First-principles data

compound & case & functional & remark & quadrupole coupling C_Q of ¹⁷O [MHz] & field-gradient asymmetry η \\
\hline
low-density a-InGaZnO4 model with ρ = 4.75 g·cm⁻³ & O atom (bonded to 2 Ga and 1 Zn; 2.82 Å from the defect) at interstitial H (charge +1; as a hydroxyl; nearest metals Ga at 2.4 Å, Zn at 2.5 Å, Zn at 2.7 Å, Zn at 2.7 Å and Zn at 3.2 Å) & r2SCAN & such values missed their lab check; a learned potential made the glass & 4.99 & 0.39 \\